DFT results

According to PBE+D3(BJ), a nanosheet of Sb2SeTe2 (space group R3m, #160) (3L) has a ⟨d_NN⟩ of 2.948 Å, a separation of the outermost nuclei along the surface normal of 26.75 Å and an average layer spacing d_avg of 9.755 Å.